{"compound": "VCu₃", "space_group": "Pm3̄m", "method": "MVS", "magnetic moment per atom [Bohr magnetons per atom]": 0.79}
{"compound": "Co₂Pd₂Cu", "space_group": "I4mm", "method": "DFT (LDA)", "magnetic moment per atom [Bohr magnetons per atom]": 0.72}
{"compound": "ZrMn₆GaPb₅", "space_group": "P6̄m2", "method": "DFT-PBEsol", "remark": "not the ground state", "magnetic moment per atom [Bohr magnetons per atom]": 1.03}
{"compound": "W₂MoNi", "space_group": "Fm3̄m", "system": "lattice fixed to that of Ti₂MoNi", "method": "DFT (LDA)", "magnetic moment per atom [Bohr magnetons per atom]": 0.00}
{"compound": "CsCl-type RhMn", "method": "WC", "magnetic moment per atom [Bohr magnetons per atom]": 2.04}
{"compound": "Co₄Ni₅Pt", "space_group": "Amm2", "method": "DFT-r2SCAN", "magnetic moment per atom [Bohr magnetons per atom]": 1.15}
{"compound": "VPd5", "space_group": "Cmmm", "method": "DFT (LDA)", "magnetic moment per atom [Bohr magnetons per atom]": 0.13}
{"compound": "UIr₂Si₂", "space_group": "P4/nmm", "method": "DFT-PBEsol", "remark": "not the ground state", "magnetic moment per atom [Bohr magnetons per atom]": 0.21}
{"compound": "TiFe₂Zn", "space_group": "P4/mmm", "method": "DFT (LDA)", "magnetic moment per atom [Bohr magnetons per atom]": 0.61}
{"compound": "Co₃PtCu₄", "space_group": "P2/m", "method": "OFR2", "magnetic moment per atom [Bohr magnetons per atom]": 0.68}
{"compound": "TaCo₂", "space_group": "Fd3̄m", "system": "(001) biaxial strain, ε = +0.75%", "method": "DFT-PBEsol", "magnetic moment per atom [Bohr magnetons per atom]": 0.20}
{"compound": "Fe₃TlCd₂", "space_group": "P4/mmm", "method": "TASK", "magnetic moment per atom [Bohr magnetons per atom]": 1.47}